DFT results

formula  symmetry  system  method  remark  result
trigonal Sc2CF2  No. 164  Sc_{i}  r²SCAN+rVV10 with HSE06 band edges  further charges may be stable  number of unpaired electrons (q = +3) 0.00; number of unpaired electrons (q = +2) 1; number of unpaired electrons (q = +1) 2
orthorhombic strontium yttrium aluminum telluride Sr2YAlTe5  No. 36  Al_{Y}  r²SCAN+rVV10 with HSE06 band edges  -  number of unpaired electrons (q = +1) 1; number of unpaired electrons (q = 0) 0.00; number of unpaired electrons (q = -1) 1
Mg3HgSe4  P-43m  N on Se's site  r²SCAN+rVV10 with HSE06 band edges  further charges may be stable  number of unpaired electrons (q = +3) 0.00; number of unpaired electrons (q = +1) 0.00; number of unpaired electrons (q = 0) 1; number of unpaired electrons (q = -1) 0.00
Cu2MgSiS4  I-42m  Al on Si's site  r²SCAN with HSE06 band edges  -  number of unpaired electrons (q = 0) 1; number of unpaired electrons (q = -1) 0.00
Li2O2  C2/m  F on O's site  r²SCAN with HSE06 band edges  further charges may be stable  number of unpaired electrons (q = 0) 1; number of unpaired electrons (q = -1) 0.00
tetragonal cesium silver oxide CsAgO  No. 139  C_{O}  r²SCAN+rVV10 with HSE06 band edges  -  number of unpaired electrons (q = +2) 0.00; number of unpaired electrons (q = +1) 1; number of unpaired electrons (q = 0) 2; number of unpaired electrons (q = -1) 1
monoclinic Cu2In2SeS3  No. 5  Sn_{In}  r²SCAN with HSE06 band edges  -  number of unpaired electrons (q = +1) 0.00; number of unpaired electrons (q = 0) 1
monoclinic magnesium cadmium oxide Mg5CdO6  No. 12  V_{Mg}, site 4h at 0 0.17 0.5  r²SCAN with HSE06 band edges  further charges may be stable  number of unpaired electrons (q = -1) 1; number of unpaired electrons (q = -2) 0.00
pyrope garnet Mg3Al2Si3O12  -  Si_{Al}  r²SCAN with HSE06 band edges  further charges may be stable  number of unpaired electrons (q = +1) 0.00; number of unpaired electrons (q = 0) 1
monoclinic calcium vanadium oxide Ca2V2O7  No. 12  Si_{V}  r²SCAN with HSE06 band edges  further charges may be stable  number of unpaired electrons (q = 0) 1; number of unpaired electrons (q = -1) 0.00
orthorhombic Sr2GeSe4  No. 40  N_{Se}, site 4b at 0.25 0.08 0.81  r²SCAN+rVV10 with HSE06 band edges  -  number of unpaired electrons (q = +2) 1; number of unpaired electrons (q = +1) 0.00; number of unpaired electrons (q = 0) 1; number of unpaired electrons (q = -1) 0.00
orthorhombic SiSeS  No. 65  F_{S}  r²SCAN+rVV10 with HSE06 band edges  -  number of unpaired electrons (q = +1) 0.00; number of unpaired electrons (q = 0) 1; number of unpaired electrons (q = -1) 0.00